According to HSE06 on r2SCAN geometries, an H atom (neighbours Ga at 1.54 Å (which has 3 O); nearest O at 2.46 and 2.59 Å) at interstitial H (charge -1; as H on metal; nearest metals Ga at 1.5 Å, Ga at 2.6 Å, Ga at 2.8 Å, Ga at 3.1 Å and Zn at 3.1 Å) in amorphous Ga-Zn oxide (Ga:Zn = 2:1) (remark: such values missed their lab check, which had only other elements; a learned potential made the glass; usually not the lowest form at this charge; includes a lasting rearrangement of the glass) has a quadrupole coupling C_Q of ²H of 0.083 MHz and a field-gradient asymmetry η of 0.08.
At the HSE06 on r2SCAN geometries level, an H atom (neighbours Zn at 1.63 Å (which has 4 O), In at 1.84 Å (4 O); nearest O at 2.54 and 2.59 Å) at an O vacancy with one H 2.6 Å away (charge -1; as H on metal; the missing O was bonded to 2 In and 1 Zn; the metals nearest to the vacant site are Zn at 1.7 Å, In at 1.7 Å, In at 1.9 Å, In at 3.2 Å and Zn at 3.7 Å) in amorphous In-Zn oxide (In:Zn = 1:2) (remark: such values missed their lab check, which had only other elements; a learned potential made the glass; metals trap two of the electrons, and in HSE06 such forms are almost never as stable as charge +1) shows a quadrupole coupling C_Q of ²H of 0.059 MHz and a field-gradient asymmetry η of 0.51.
According to r2SCAN, an H atom (neighbours Zn at 1.62 Å (which has 3 O), In at 1.80 Å (5 O); nearest O at 2.64 and 2.72 Å; H at 1.90 Å) at an O vacancy holding two H (charge 0; as two H on metals; the missing O was bonded to 2 In, 1 Ga and 1 Zn; nearest metals Zn at 2.1 Å, In at 2.2 Å, Ga at 2.3 Å, In at 2.4 Å and In at 3.3 Å) in amorphous InGaZnO_x (In/Ga/Zn molar ratio 1/2/1) (remark: such values missed their lab check, which had only other elements; a learned potential made the glass) has a quadrupole coupling C_Q of ²H of 0.093 MHz and a field-gradient asymmetry η of 0.15.
According to HSE06 on r2SCAN geometries, an H atom (neighbours Ga at 1.54 Å (which has 3 O); nearest O at 2.33 and 2.42 Å) at an O vacancy with one H 2.8 Å away (charge -1; as H on metal; the missing O was bonded to 3 Ga; the metals nearest to the vacant site are Ga at 1.5 Å, Ga at 1.6 Å, Ga at 2.3 Å, Ga at 2.9 Å and Ga at 3.1 Å) in amorphous Ga-Zn oxide (Ga:Zn = 5:1) (remark: such values missed their lab check, which had only other elements; a learned potential made the glass; metals trap two of the electrons) has a quadrupole coupling C_Q of ²H of 0.082 MHz and a field-gradient asymmetry η of 0.05.
At the LAK on r2SCAN geometries level, an H atom (neighbours Zn at 1.67 Å (which has 3 O), Zn at 1.74 Å (2 O); nearest O at 2.88 and 2.91 Å) at an O vacancy holding two H (charge 0; as two H on metals; the missing O was bonded to 4 Zn; nearest metals Zn at 1.7 Å, Zn at 2.0 Å, Zn at 2.5 Å, Zn at 3.1 Å and Zn at 3.4 Å) in indium zinc oxide (amorphous, 1 In per 3 Zn) (remark: such values missed their lab check, which had only other elements; a learned potential made the glass; includes a lasting rearrangement of the glass) shows a quadrupole coupling C_Q of ²H of 0.046 MHz and a field-gradient asymmetry η of 0.82.
At the HSE06 on r2SCAN geometries level, an H atom (of a hydroxyl; nearest O at 0.968 and 2.07 Å; its O has Ga at 1.92 Å (which has 5 O), In at 2.12 Å (5 O)) at an O vacancy holding two H (charge +2; as one H on metal and a hydroxyl; the missing O was bonded to 3 Ga; nearest metals Ga at 1.9 Å, Ga at 1.9 Å, Ga at 3.1 Å, Ga at 3.8 Å and Ga at 3.9 Å) in indium gallium oxide (amorphous, 1 In per 5 Ga) (remark: such values missed their lab check, which had only other elements; a learned potential made the glass) shows a quadrupole coupling C_Q of ²H of 0.291 MHz and a field-gradient asymmetry η of 0.03.
According to r2SCAN, an H atom (neighbours In at 1.85 Å (which has 4 O), In at 1.89 Å (5 O); nearest O at 2.62 and 2.68 Å; H at 2.26 Å) at an O vacancy holding two H (charge 0; as two H on metals; the missing O was bonded to 2 In and 2 Zn; nearest metals Zn at 2.1 Å, In at 2.3 Å, In at 2.5 Å, In at 3.0 Å and Zn at 3.3 Å) in indium zinc oxide (amorphous, 2 In per 1 Zn) (remark: such values missed their lab check, which had only other elements; a learned potential made the glass; includes a lasting rearrangement of the glass) has a quadrupole coupling C_Q of ²H of 0.053 MHz and a field-gradient asymmetry η of 0.52.
According to HSE06 on r2SCAN geometries, an H atom (neighbours Ga at 1.53 Å (which has 3 O), In at 2.45 Å (5 O); nearest O at 2.28 and 2.48 Å) at an O vacancy holding two H (charge 0; as two H on metals; the missing O was bonded to 2 In and 2 Ga; nearest metals Ga at 1.8 Å, In at 2.3 Å, Ga at 2.5 Å, In at 2.6 Å and Ga at 3.5 Å) in amorphous In-Ga oxide (In:Ga = 3:1) (remark: such values missed their lab check, which had only other elements; a learned potential made the glass) has a quadrupole coupling C_Q of ²H of 0.092 MHz and a field-gradient asymmetry η of 0.10.
At the r2SCAN level, an H atom (of a hydroxyl; nearest O at 1.008 and 1.58 Å; its O has Zn at 1.96 Å (which has 4 O), Zn at 1.99 Å (4 O), In at 2.18 Å (4 O)) at interstitial H (charge +1; as a hydroxyl; nearest metals Zn at 2.4 Å, Zn at 2.4 Å, In at 2.6 Å, Ga at 2.7 Å and In at 2.9 Å) in amorphous InGaZnO_x (In/Ga/Zn molar ratio 5/1/6) (remark: such values missed their lab check, which had only other elements; a learned potential made the glass) shows a quadrupole coupling C_Q of ²H of 0.172 MHz and a field-gradient asymmetry η of 0.04.
According to LAK on r2SCAN geometries, an H atom (neighbours Zn at 1.71 Å (which has 4 O), Zn at 1.76 Å (4 O); nearest O at 2.55 and 2.62 Å) at an O vacancy with one H 2.9 Å away (charge -1; as H on metal; the missing O was bonded to 1 In, 1 Ga and 2 Zn; the metals nearest to the vacant site are Ga at 1.7 Å, In at 1.9 Å, Zn at 2.2 Å, Zn at 2.3 Å and In at 3.6 Å) in amorphous InGaZnO_x (In/Ga/Zn molar ratio 3/2/1) (remark: such values missed their lab check, which had only other elements; a learned potential made the glass; it may ionize in a larger cell; metals trap two of the electrons, and in HSE06 such forms are almost never as stable as charge +1) has a quadrupole coupling C_Q of ²H of 0.063 MHz and a field-gradient asymmetry η of 0.14.
At the r2SCAN level, an H atom (neighbours Ga at 1.72 Å (which has 4 O), In at 2.11 Å (5 O); nearest O at 2.43 and 2.49 Å) at interstitial H (charge -1; as H on metal; nearest metals Ga at 1.7 Å, In at 2.1 Å, Ga at 2.5 Å, Ga at 3.1 Å and Ga at 3.4 Å) in indium gallium oxide (amorphous, 1 In per 2 Ga) (remark: such values missed their lab check, which had only other elements; a learned potential made the glass; usually not the lowest form at this charge) shows a quadrupole coupling C_Q of ²H of 0.035 MHz and a field-gradient asymmetry η of 0.76.
At the HSE06 on r2SCAN geometries level, an H atom (neighbours Zn at 1.86 Å (which has 3 O), Zn at 1.90 Å (4 O), In at 1.90 Å (4 O); nearest O at 2.46 and 2.65 Å) at an O vacancy holding one H (charge +1; as H on metal; the missing O was bonded to 2 In and 2 Zn; nearest metals In at 1.9 Å, Zn at 2.0 Å, Zn at 2.2 Å, In at 3.0 Å and Ga at 3.0 Å) in amorphous InGaZnO_x (In/Ga/Zn molar ratio 1/1/4) (remark: such values missed their lab check, which had only other elements; a learned potential made the glass; the sign means little, as η is near 1) shows a quadrupole coupling C_Q of ²H of 0.041 MHz and a field-gradient asymmetry η of 0.98.
According to LAK on r2SCAN geometries, an H atom (neighbours Ga at 1.54 Å (which has 3 O); nearest O at 2.62 and 2.73 Å) at interstitial H (charge -1; as H on metal; nearest metals Ga at 1.5 Å, Ga at 2.7 Å, Ga at 2.8 Å, Ga at 3.2 Å and Zn at 3.3 Å) in low-density a-InGaZnO4 (ρ = 5.53 g/cm³) (remark: such values missed their lab check, which had only other elements; a learned potential made the glass; usually not the lowest form at this charge; includes a lasting rearrangement of the glass) has a quadrupole coupling C_Q of ²H of 0.087 MHz and a field-gradient asymmetry η of 0.06.
According to LAK on r2SCAN geometries, an H atom (neighbours Zn at 1.72 Å (which has 3 O), Zn at 1.75 Å (3 O); nearest O at 2.71 and 2.80 Å) at an O vacancy holding two H (charge 0; as two H on metals; the missing O was bonded to 1 Ga and 3 Zn; nearest metals Zn at 1.7 Å, Zn at 2.0 Å, Ga at 2.3 Å, Zn at 2.9 Å and Ga at 3.2 Å) in amorphous InGaZnO_x (In/Ga/Zn molar ratio 1/3/2) (remark: such values missed their lab check, which had only other elements; a learned potential made the glass) has a quadrupole coupling C_Q of ²H of -0.040 MHz and a field-gradient asymmetry η of 0.85.
According to HSE06 on r2SCAN geometries, an H atom (of a hydroxyl; nearest O at 1.022 and 1.58 Å; its O has In at 2.11 Å (which has 6 O), In at 2.24 Å (6 O), In at 2.40 Å (5 O)) at interstitial H (charge -1; as a hydroxyl; nearest metals In at 2.4 Å, In at 2.5 Å, In at 2.7 Å, In at 2.9 Å and In at 2.9 Å) in amorphous In2O3 (remark: such values missed their lab check, which had only other elements; a learned potential made the glass; it may ionize in a larger cell; metals trap two of the electrons, and in HSE06 such forms are almost never as stable as charge +1; includes a lasting rearrangement of the glass) has a quadrupole coupling C_Q of ²H of 0.146 MHz and a field-gradient asymmetry η of 0.14.
According to LAK on r2SCAN geometries, an H atom (neighbours Zn at 1.64 Å (which has 4 O), Zn at 1.79 Å (3 O); nearest O at 2.58 and 2.73 Å) at an O vacancy holding one H (charge -1; as H on metal; the missing O was bonded to 1 In and 3 Zn; nearest metals Zn at 1.7 Å, In at 1.8 Å, Zn at 2.2 Å, Zn at 2.5 Å and Zn at 3.5 Å) in amorphous In-Ga-Zn oxide (In:Ga:Zn = 1:1:2) (remark: such values missed their lab check, which had only other elements; a learned potential made the glass; it may ionize in a larger cell; metals trap two of the electrons, and in HSE06 such forms are almost never as stable as charge +1) has a quadrupole coupling C_Q of ²H of 0.071 MHz and a field-gradient asymmetry η of 0.06.
According to r2SCAN, an H atom (neighbours In at 1.90 Å (which has 5 O), In at 1.97 Å (6 O); nearest O at 2.48 and 2.53 Å) at interstitial H (charge -1; as H on metal; nearest metals In at 1.9 Å, In at 2.0 Å, Ga at 3.0 Å, Ga at 3.2 Å and In at 3.4 Å) in amorphous InGaZnO_x (In/Ga/Zn molar ratio 2/3/1) (remark: such values missed their lab check, which had only other elements; a learned potential made the glass; the structure isn't a minimum in HSE06; usually not the lowest form at this charge) has a quadrupole coupling C_Q of ²H of 0.039 MHz and a field-gradient asymmetry η of 0.66.
At the LAK on r2SCAN geometries level, an H atom (of a hydroxyl; nearest O at 0.969 and 2.30 Å; its O has In at 2.03 Å (which has 4 O), In at 2.17 Å (6 O)) at interstitial H (charge +1; as a hydroxyl; nearest metals In at 2.4 Å, In at 2.4 Å, In at 3.0 Å, Ga at 3.1 Å and Ga at 3.1 Å) in indium gallium oxide (amorphous, 2 In per 1 Ga) (remark: such values missed their lab check, which had only other elements; a learned potential made the glass) shows a quadrupole coupling C_Q of ²H of 0.285 MHz and a field-gradient asymmetry η of 0.10.
At the HSE06 on r2SCAN geometries level, an H atom (of a hydroxyl; nearest O at 0.973 and 2.12 Å; its O has Zn at 2.03 Å (which has 4 O), In at 2.08 Å (5 O)) at an O vacancy holding two H (charge +2; as one H on metal and a hydroxyl; the missing O was bonded to 2 In and 1 Zn; nearest metals In at 1.8 Å, Zn at 2.5 Å, Zn at 2.7 Å, In at 2.8 Å and Zn at 3.2 Å) in amorphous InGaZnO_x (In/Ga/Zn molar ratio 2/1/2) (remark: such values missed their lab check, which had only other elements; a learned potential made the glass; the structure isn't a minimum in HSE06; includes a lasting rearrangement of the glass) shows a quadrupole coupling C_Q of ²H of 0.272 MHz and a field-gradient asymmetry η of 0.08.
According to LAK on r2SCAN geometries, an H atom (neighbours Ga at 1.53 Å (which has 3 O); nearest O at 2.14 and 2.80 Å) at an O vacancy with one H 3.1 Å away (charge -1; as H on metal; the missing O was bonded to 1 Ga and 2 Zn; the metals nearest to the vacant site are Zn at 1.6 Å, Ga at 1.6 Å, Zn at 2.2 Å, Zn at 2.6 Å and In at 3.3 Å) in amorphous InGaZnO_x (In/Ga/Zn molar ratio 2/1/1) (remark: such values missed their lab check, which had only other elements; a learned potential made the glass; the structure isn't a minimum in HSE06; it may ionize in a larger cell; metals trap two of the electrons, and in HSE06 such forms are almost never as stable as charge +1) has a quadrupole coupling C_Q of ²H of 0.083 MHz and a field-gradient asymmetry η of 0.11.
At the r2SCAN level, an H atom (neighbours Zn at 1.77 Å (which has 3 O), Zn at 1.79 Å (3 O), Zn at 1.89 Å (3 O); nearest O at 2.66 and 2.83 Å) at an O vacancy holding one H (charge +1; as H on metal; the missing O was bonded to 4 Zn; nearest metals Zn at 1.9 Å, Zn at 1.9 Å, Zn at 2.1 Å, Zn at 2.6 Å and Zn at 3.2 Å) in indium zinc oxide (amorphous, 1 In per 5 Zn) (remark: such values missed their lab check, which had only other elements; a learned potential made the glass; the sign means little, as η is near 1) shows a quadrupole coupling C_Q of ²H of -0.033 MHz and a field-gradient asymmetry η of 0.96.
At the HSE06 on r2SCAN geometries level, an H atom (of a hydroxyl; nearest O at 0.974 and 2.02 Å; its O has Zn at 2.04 Å (which has 4 O), Zn at 2.11 Å (5 O), Zn at 2.14 Å (4 O)) at interstitial H (charge -1; as a hydroxyl; nearest metals Zn at 2.4 Å, Zn at 2.5 Å, Zn at 2.6 Å, Zn at 2.8 Å and In at 3.3 Å) in indium zinc oxide (amorphous, 1 In per 1 Zn) (remark: such values missed their lab check, which had only other elements; a learned potential made the glass; it may ionize in a larger cell; metals trap two of the electrons, and in HSE06 such forms are almost never as stable as charge +1) shows a quadrupole coupling C_Q of ²H of 0.273 MHz and a field-gradient asymmetry η of 0.04.
According to r2SCAN, an H atom (of a hydroxyl; nearest O at 1.011 and 1.56 Å; its O has Ga at 1.90 Å (which has 4 O), Zn at 2.04 Å (4 O), Zn at 2.26 Å (5 O)) at interstitial H (charge +1; as a hydroxyl; nearest metals Zn at 2.3 Å, Zn at 2.5 Å, Ga at 2.6 Å, Zn at 2.8 Å and Zn at 2.9 Å) in gallium zinc oxide (amorphous, 1 Ga per 2 Zn) (remark: such values missed their lab check, which had only other elements; a learned potential made the glass) has a quadrupole coupling C_Q of ²H of 0.166 MHz and a field-gradient asymmetry η of 0.05.
According to LAK on r2SCAN geometries, an H atom (neighbours In at 1.80 Å (which has 5 O); nearest O at 2.58 and 2.70 Å; H at 1.87 Å) at two interstitial H from a split H2 (charge 0; as one H on metal and a hydroxyl; the metals nearest to either H are In at 1.8 Å, Ga at 2.3 Å, In at 2.7 Å, In at 2.7 Å and In at 2.8 Å) in amorphous In-Ga oxide (In:Ga = 1:1) (remark: such values missed their lab check, which had only other elements; a learned potential made the glass) has a quadrupole coupling C_Q of ²H of 0.045 MHz and a field-gradient asymmetry η of 0.11.